Simulation summary

compound & symmetry & system & theory & net moment [μB per atom] \\
\hline
FeF4 & I-42m, #121 & - & r2SCAN+D3(BJ) & 0.80 \\
BaSrCaFeO6 & P4/nmm, #129 & - & PBEsol & 0.40 \\
LuNiO3 & Pnma & +6.75% shear strain between [010] and [100] & HSE12 & 0.20 \\
AuNdO2 & R-3m, #166 & - & HSE06 & 0.75 \\